First-principles data

Calculations on a pair made of lithium at the zinc position and nitrogen at the oxygen position in InGaZnO4 (No. 10) (cation-ordered structure, O site coordinated by 2 Ga + 2 Zn, average distance 2.03 Å, total magnetic moment 0 μB for q = 0 and 1 μB for q = -1, metastable configuration for q = 0) with HSE06 hybrid DFT (remark: one charge is never the lowest (negative U); a lower electronic state was found) yield a mass-weighted displacement ΔQ between the charge states (0/-1) of 1.93 amu^½ Å and a largest displacement of an atom between the charge states (0/-1) of 0.10 Å.

With r2SCAN meta-GGA, we obtain for a pair made of scandium at the silicon position and a vacant carbon site in 4H-SiC (hexagonal C site plus cubic (k) Si site, M(q = +1) = 0 μ_B, M(q = 0) = 1 μ_B) a mass-weighted displacement ΔQ between the charge states (+1/0) of 1.32 amu^½ Å and a largest displacement of an atom between the charge states (+1/0) of 0.12 Å.

Calculations on C on O's site in hexagonal La2O3 (P-3m1) (net spin 1 μB at charge +1 and 2 μB at charge 0, in a metastable form at charge +1) with HSE06 hybrid DFT (remark: one charge is never the lowest (negative U); a lower electronic state was found) yield a mass-weighted displacement ΔQ between the charge states (+1/0) of 2.66 amu^½ Å and a largest displacement of an atom between the charge states (+1/0) of 0.11 Å.

Calculations on a regular O atom (as a self-trapping site) near the interface of amorphous HfO2 on amorphous SiO2 (d = 1.1 Å from interface 1 into a-HfO2, local coordination 2 × Hf) with HSE06 hybrid DFT (remark: one site in one model; the glass itself may hold the carrier; this method missed its lab check; includes rebonding) yield a mass-weighted displacement ΔQ between the charge states (+2/0) of 10.7 amu^½ Å.

Calculations on a pair made of zirconium at the hafnium position and zirconium at the hafnium position in baddeleyite-type HfO2 (total magnetization (μB): 0 for q = 0, 1 for q = -1) with HSE06 hybrid DFT yield a mass-weighted displacement ΔQ between the charge states (0/-1) of 1.94 amu^½ Å and a largest displacement of an atom between the charge states (0/-1) of 0.17 Å.

Calculations on molybdenum at the aluminum position in alpha-Al2O3 (total magnetization (μB): 2 for q = -1, 1 for q = -2) with HISS yield a mass-weighted displacement ΔQ between the charge states (-1/-2) of 1.43 amu^½ Å and a largest displacement of an atom between the charge states (-1/-2) of 0.12 Å.

With HSE06 hybrid DFT, we obtain for O interstitial near the SiO2/Si3N4 interface (within amorphous Si3N4, 1.5 Å off interface 2, attached to 3 Si in charge state q = +2, to 2 Si in charge state q = -2) (remark: one site in one model; a metastable level; the defect moves or rebonds away from this site; its depth differs with its charge; this method missed its lab check; includes rebonding) a mass-weighted displacement ΔQ between the charge states (0/-1) of 17.0 amu^½ Å.

Calculations on N on B's site in h-BN (P63/mmc) (net spin 0 μB at charge +2 and 1 μB at charge +1) with HISS yield a mass-weighted displacement ΔQ between the charge states (+2/+1) of 0.50 amu^½ Å and a largest displacement of an atom between the charge states (+2/+1) of 0.05 Å.

Calculations on chlorine at the phosphorus position in GaP (total magnetization (μB): 0 for q = +2, 1 for q = +1) with HSE06 hybrid DFT (remark: one charge is never the lowest (negative U)) yield a mass-weighted displacement ΔQ between the charge states (+2/+1) of 0.71 amu^½ Å and a largest displacement of an atom between the charge states (+2/+1) of 0.03 Å.

With HSE06 hybrid DFT, we obtain for an O vacancy near the interface of SiO2 on strain-relaxed Si0.25Ge0.75(001) (d = 4.0 Å from interface 1 into a-SiO2, local coordination 2 × Si) (remark: one site in one model; one charge is only metastable; this method missed its lab check; includes rebonding) a mass-weighted displacement ΔQ between the charge states (+1/0) of 12.9 amu^½ Å.

With HISS, we obtain for Ga on Si's site next to interstitial Ni in diamond cubic Si (Fd-3m) (net spin 1 μB at charge 0 and 0 μB at charge -1) a mass-weighted displacement ΔQ between the charge states (0/-1) of 1.61 amu^½ Å and a largest displacement of an atom between the charge states (0/-1) of 0.17 Å.

With r2SCAN meta-GGA, we obtain for a pair made of nitrogen at the oxygen position and an interstitial fluorine atom in alpha-quartz SiO2 (total magnetization (μB): 1 for q = +1, 0 for q = 0) a mass-weighted displacement ΔQ between the charge states (+1/0) of 1.88 amu^½ Å and a largest displacement of an atom between the charge states (+1/0) of 0.17 Å.